Computed values

[r2SCAN+rVV10] KErSnCl6 (P312): formation energy = -2.11 eV per atom
[r²SCAN] CoPd₁₂Zn₃ (P4/mmm): formation energy = -0.24 eV per atom
[r²SCAN] TiVRhIn (F4̄3m): formation energy = -0.52 eV per atom
[r2SCAN+rVV10] Rb₂NaTlAs₂ (Ibam): formation energy = -0.51 eV per atom